1. m-HfO₂, substitutional zirconium on the hafnium site next to substitutional calcium on the hafnium site, charge -2, atom: Zr with 7 O at 1.96 to 2.30 Å, part of the defect: r2SCAN Zr Bader charge q (ground state) 2.63 e
2. bare monoclinic-phase ZrO₂ (1̄11) substrate, surface Zr atom (bonded to 6 O, and to N of the adsorbate; 0.8 Å below the adsorbate-free surface's top heavy atom; one of 2 alike) beside intact adsorbed Zr(NEtMe)4, adsorbed at an areal density of 0.75/nm²: r2SCAN on r2SCAN+rVV10 geometries ground-state QTAIM charge of Zr 2.63 e, Bader charge on Zr in the core-hole state, including the charge of the hole 2.65 e, full span of initial-state Zr 3d5/2 XPS shifts within the set of like atoms (highest − lowest) 0.18 eV